First-principles data

We ran HSE06@PBE on a sheet of InS (on the lattice of InSe) and found that its calculated direct band gap is 2.515 eV.